* cubic BiCo6Sc12 (Im-3): DFT-r2SCAN ε2^inter(0.5 eV) 48, ε2^inter(0.75 eV) 28, ε2^inter(1 eV) 22, ε2^inter(1.25 eV) 23, ε2^inter(1.5 eV) 22, ε2^inter(2 eV) 24
* tetragonal CuGa3Ni4Y2 (P-4m2): DFT-r2SCAN calculated bandgap energy 0.00 eV
* monoclinic AsCNaO7Sn (P2_1): DFT-r2SCAN Vzz(C) 2.64 ×10²¹ V/m², quadrupole asymmetry parameter for carbon 0.76, Vzz(As) -2.72 ×10²¹ V/m², quadrupole asymmetry parameter for arsenic 0.76, magnitude of the As quadrupole coupling constant 20.4 MHz, max. NQR freq. (As) 11.2 MHz
* orthorhombic Ca3N3Nb (Cmcm): DFT-r2SCAN dNN(Nb–N) 1.94 Å, dNN(Ca–N) 2.44 Å
* rhombohedral La2MgO6Pt (R-3): DFT-r2SCAN modulus of rigidity (G) 72.6 GPa, E 190 GPa, Poisson's ratio 0.31, calculated density 7.95 g cm⁻³, bulk modulus 162 GPa, AU 0.36
* NbWMn4 (F-43m): DFT-r2SCAN formation energy from the elements 0.08 eV atom⁻¹
* hexagonal AlCu2Sr (P6_3/mmc): DFT-r2SCAN elastic constant C11 148 GPa, elastic constant C12 47.0 GPa, elastic constant C13 15.8 GPa, elastic constant C33 96.5 GPa, elastic constant C44 13.6 GPa
* orthorhombic Hf2Ni2Si3 (Cmcm): DFT-r2SCAN CIELAB lightness L* 78, a* 0.00, b* 5, colour coordinate C* (CIELAB) 5
* tetragonal Ca2FeO4 (I4_1/acd): r²SCAN+U total magnetic moment per atom 0.57 μ_B/atom
* orthorhombic MgNiP (Pnma): DFT-r2SCAN Vzz(Mg) -0.41 ×10²¹ V/m², quadrupole asymmetry parameter for magnesium 0.40, magnitude of the Mg quadrupole coupling constant 1.99 MHz, max. NQR freq. (Mg) 0.579 MHz, Vzz(Ni) 3.25 ×10²¹ V/m², quadrupole asymmetry parameter for nickel 0.21
* monoclinic IrK5O6 (C2/m): r²SCAN shifted to the HSE06 gap calculated absorption edge offset above Eg 0.02 eV, direct optical absorption onset E_onset at 10 μm⁻¹ 1.39 eV, optical absorption coefficient for vertical transitions at a wavelength of 589 nm 0.18 per μm, η_max of an ideal 0.5 μm thick solar cell (direct transitions only) 24.7 %
* orthorhombic La5RhZn2 (Pbam): DFT-r2SCAN volume 29.5 A^3/atom